Calculated properties

r²SCAN+rVV10 predicts that Mo_6 cluster on the clean TiN(100) surface (lowest heaped or upright form) has a min. d(Mo–Mo), intracluster of 2.17 Å, a nearest-neighbour distance to surface N of 2.04 Å, a cluster charge by Bader (QTAIM) partitioning of 0.23 e, a total Hirshfeld spin moment of the cluster of 0.0 μB and an E<sub>adh</sub> (vs. isolated cluster at its as-adsorbed geometry, positive if bound) of 11.00 eV.